{"compound": "aluminum fluoride (AlF3)", "system": "recoiling Al atom, α-AlF3 structure, bonded to 6 F, 176-atom cell at 0 K, kicked along [-0.73 1 -0.27 0.68], 43° from pointing at a bonded neighbour, on a line that passes 0.8 Å from the F atom 3.6 Å ahead", "method": "r2SCAN molecular dynamics", "remark": "not checked against measurements; from the kinematics of one head-on collision with a free atom", "threshold Xe ion energy for any lasting displacement damage [eV]": 50.2, "minimum incident electron energy to transfer the threshold displacement energy (any surviving defect) [keV]": 275}